{"compound": "Mg3Cd2HgS6", "space_group": "P3m1", "method": "PET-MAD-S 1.6 (machine-learned potential)", "remark": "without LO-TO splitting", "top zone-centre optical mode [cm^-1]": 395}
{"compound": "RuCoAl", "space_group": "Cmcm", "system": "+0.8% biaxial strain parallel to (001)", "method": "PET-OMat-S (machine-learned potential)", "remark": "without LO-TO splitting", "top zone-centre optical mode [cm^-1]": 399}
{"compound": "HfIrGa5", "space_group": "P4/mmm", "method": "PET-OMat-S (machine-learned potential)", "remark": "without LO-TO splitting", "top zone-centre optical mode [cm^-1]": 237}
{"compound": "InSnCu4", "space_group": "F-43m", "system": "on the lattice of InNbCu4", "method": "DFT-PBEsol", "remark": "without LO-TO splitting", "top zone-centre optical mode [cm^-1]": 333}
{"compound": "TaVGa", "space_group": "Imma", "system": "+0.5% biaxial strain parallel to (100)", "method": "DFT-r2SCAN", "remark": "without LO-TO splitting", "top zone-centre optical mode [cm^-1]": 400}
{"compound": "Na3In2GaO6", "space_group": "P-31m", "system": "+1% uniaxial strain along [0001]", "method": "DFT-PBEsol", "remark": "without LO-TO splitting", "top zone-centre optical mode [cm^-1]": 504}
{"compound": "Mg2WRh3", "space_group": "P4/mmm", "method": "SOGGA", "remark": "without LO-TO splitting", "top zone-centre optical mode [cm^-1]": 313}
{"compound": "SnHgS2", "space_group": "R-3m", "method": "MACE-MPA-0 (machine-learned potential)", "remark": "without LO-TO splitting", "top zone-centre optical mode [cm^-1]": 335}
{"compound": "HfScZnGa", "space_group": "F-43m", "method": "DFT-HSE06", "remark": "without LO-TO splitting", "top zone-centre optical mode [cm^-1]": 233}
{"compound": "Ta2Mo4C3N3", "space_group": "P3m1", "method": "DFT-PBEsol", "remark": "without LO-TO splitting", "top zone-centre optical mode [cm^-1]": 741}
{"compound": "TiSn2Se6", "space_group": "C2/m", "system": "[010] axis strained uniaxially by -3.6%", "method": "r2SCAN+D3(BJ)", "remark": "without LO-TO splitting", "top zone-centre optical mode [cm^-1]": 275}
{"compound": "Ti2WAl3", "space_group": "P-3m1", "method": "PET-OMAD-S (machine-learned potential)", "remark": "without LO-TO splitting", "top zone-centre optical mode [cm^-1]": 392}
{"compound": "RbLiH2I4", "space_group": "I222", "method": "optB88-vdW", "remark": "without LO-TO splitting", "top zone-centre optical mode [cm^-1]": 728}
{"compound": "La3SnO", "space_group": "Pm-3m", "system": "+1.6% biaxial strain in the (001) plane", "method": "DFT (LDA)", "remark": "without LO-TO splitting", "top zone-centre optical mode [cm^-1]": 387}
{"compound": "Au2HgSnSSe3", "space_group": "Cm", "method": "PET-OMAD-S (machine-learned potential)", "remark": "without LO-TO splitting", "top zone-centre optical mode [cm^-1]": 306}
{"compound": "HfZrS4", "space_group": "P2/m", "method": "SevenNet-0+D3(BJ) (machine-learned potential)", "remark": "without LO-TO splitting", "top zone-centre optical mode [cm^-1]": 339}
{"compound": "Au4SnSiBi4", "space_group": "Pm", "system": "+1.5% biaxial strain parallel to (001)", "method": "DFT-r2SCAN", "remark": "without LO-TO splitting", "top zone-centre optical mode [cm^-1]": 304}
{"compound": "Sn4SiGe3", "space_group": "Pmm2", "method": "PET-MAD-S 1.6 (machine-learned potential)", "remark": "without LO-TO splitting", "top zone-centre optical mode [cm^-1]": 341}
{"compound": "CuAl4InO8", "space_group": "R3m", "system": "on the lattice of CuAl4GaO8", "method": "DFT-PBEsol", "remark": "without LO-TO splitting", "top zone-centre optical mode [cm^-1]": 788}
{"compound": "B2 ruthenium monoaluminide", "system": "[001], [110] shear strain component = +3%", "method": "DFT-PBEsol", "remark": "without LO-TO splitting", "top zone-centre optical mode [cm^-1]": 345}
{"compound": "CuZnGe", "space_group": "F-43m", "system": "on the lattice of AuZnGe", "method": "DFT-HSE06", "remark": "without LO-TO splitting", "top zone-centre optical mode [cm^-1]": 138}
{"compound": "Hf4PtPd", "space_group": "P4/mmm", "system": "[001] axis strained uniaxially by -1.2%", "method": "PET-OMAD-S (machine-learned potential)", "remark": "without LO-TO splitting", "top zone-centre optical mode [cm^-1]": 169}
{"compound": "CuCdSn2Sb4", "space_group": "I-4", "method": "PET-OMat-S (machine-learned potential)", "remark": "without LO-TO splitting", "top zone-centre optical mode [cm^-1]": 177}
{"compound": "D019 Ni3Sn", "system": "+1.6% biaxial strain parallel to (10-10)", "method": "DFT-HSE06", "remark": "without LO-TO splitting", "top zone-centre optical mode [cm^-1]": 256}
{"compound": "Si4C3Ge", "space_group": "Pmm2", "system": "-1% biaxial strain parallel to (001)", "method": "DFT-HSE06", "remark": "without LO-TO splitting", "top zone-centre optical mode [cm^-1]": 809}
{"compound": "CoN (cobalt mononitride)", "space_group": "F-43m", "method": "AM05", "remark": "without LO-TO splitting", "top zone-centre optical mode [cm^-1]": 644}
{"compound": "NbMo4Pt2Rh", "space_group": "P-4m2", "method": "MACE-MPA-0 (machine-learned potential)", "remark": "without LO-TO splitting", "top zone-centre optical mode [cm^-1]": 187}
{"compound": "In3BAsSb3", "space_group": "Pm", "method": "DFT-PBEsol", "remark": "without LO-TO splitting", "top zone-centre optical mode [cm^-1]": 453}
{"compound": "stannite-type AZTS", "system": "-1% biaxial strain parallel to (110)", "method": "DFT-r2SCAN", "remark": "without LO-TO splitting", "top zone-centre optical mode [cm^-1]": 342}
{"compound": "NaMnCl3", "space_group": "R-3", "system": "+1.5% biaxial strain in the (11-20) plane", "method": "SevenNet-l3i5 (machine-learned potential)", "remark": "without LO-TO splitting", "top zone-centre optical mode [cm^-1]": 233}
{"compound": "Sn2Si2CGe3", "space_group": "Amm2", "system": "at 8 GPa", "method": "DFT-r2SCAN", "remark": "without LO-TO splitting", "top zone-centre optical mode [cm^-1]": 568}
{"compound": "InGaZnO4", "space_group": "R3m", "system": "-4.5% uniaxial strain along [11-20]", "method": "DFT-PBEsol", "remark": "without LO-TO splitting", "top zone-centre optical mode [cm^-1]": 628}